Calculated properties

| Formula | Symmetry | Functional | Result |
|---|---|---|---|
| NaCa$_2$ScTe$_4$ | P2/m, #10 | r²SCAN+rVV10 shifted to the HSE06 gap | calculated excess of the optical onset over the energy gap 1.02 eV; photon energy hν at the 10 per micron onset of direct absorption 2.52 eV; linear absorption coefficient (direct transitions, 589 nm) 0.77 per μm; ideal solar cell efficiency η (thickness L = 0.5 μm, direct absorption) 17.6 % |
| Rb$_2$NiNp$_3$O$_{12}$ | R$\bar{3}$m, #166 | DFT (r2SCAN) | ΔE$_f$ -2.52 eV/atom |
| MnGa2Br4Cl4 | C2/m | r²SCAN+U+rVV10 | atomic volume 28.7 Å³ per atom |
| Rb$_2$TlNpO$_6$ | I4/mmm, #139 | hybrid DFT (HSE06) | calculated E$_g$ (direct) 3.04 eV; calculated energy gap including spin-orbit interaction 2.60 eV; calculated minimum vertical band gap in the presence of SOC 2.67 eV |
| C12H10Cl2HgN4 | P-1 | hybrid DFT (HSE06) | calculated E$_g$ (direct) 4.31 eV; calculated energy gap including spin-orbit interaction 4.24 eV; calculated minimum vertical band gap in the presence of SOC 4.30 eV |
| monoclinic CeAg3Cl7 | #8 | r²SCAN+rVV10 | Bader partial charge averaged over Ag sites 0.65 e; Bader partial charge averaged over Ce sites 2.21 e; Bader partial charge averaged over Cl sites -0.59 e |
| SrUCl$_6$ | R$\bar{3}$, #148 | r²SCAN+U | magnitude of C$_Q$(Cl) 10.5 MHz; maximum chlorine nuclear quadrupole resonance (NQR) frequency 5.33 MHz |
| BaLa2Ag2In2 | R-3m | DFT (r2SCAN) | 4d orbital population per Ag atom (occupied states) 9.8; DOS-weighted average of E − E$_F$ over occupied Ag 4d states -4.71 eV; 5s orbital population per In atom (occupied states) 1.3; DOS-weighted average of E − E$_F$ over occupied In 5s states -5.38 eV; 5p orbital population per In atom (occupied states) 2.6; DOS-weighted average of E − E$_F$ over occupied In 5p states -1.26 eV |
| RbKTlCl$_3$ | P2$_1$/m, #11 | r²SCAN+rVV10 | mean Bader basin volume V$_{Bader}$ of Rb 27.9 Å^3; mean Bader basin volume V$_{Bader}$ of K 21.6 Å^3; mean Bader basin volume V$_{Bader}$ of Tl 33.8 Å^3; mean Bader basin volume V$_{Bader}$ of Cl 35.7 Å^3 |
| Ca3C3Se | P3m1 | DFT (r2SCAN) | calculated E$_g$ (direct) 1.83 eV |
| KTlRuO$_4$ | P$\bar{1}$, #2 | r²SCAN+rVV10 | hole effective mass at 20 degrees from the direction perpendicular to the bc plane 6.1 mₑ; m$_h$* at 24° from [011] 12 mₑ; m$_h$* at 6° from [11$\bar{1}$] 17 mₑ |
| Ba$_2$ZnAl$_4$Si$_3$ | P$\bar{4}$m2, #115 | DFT (r2SCAN) | electronic DOS at the Fermi energy 0.25 per eV per atom |
| Zr$_2$VB$_6$ | P6/mmm, #191 | DFT (r2SCAN) | K$_0$ 243 GPa |
| BaCN$_2$ | Pnma, #62 | r²SCAN with spin–orbit coupling | valence-band spin-splitting energy 0.00 meV; valence-band spin-splitting constant 0.00 eV Å; spin splitting of the conduction band 0.00 meV; coefficient α of the linear-in-k spin splitting in the conduction band 0.00 eV Å |
| KCoUN$_3$ | P2$_1$/m, #11 | DFT (r2SCAN) | ΔE$_f$ -0.78 eV/atom |
| WNi2 | Immm | DFT (r2SCAN) | NN W–Ni separation 2.53 angstrom |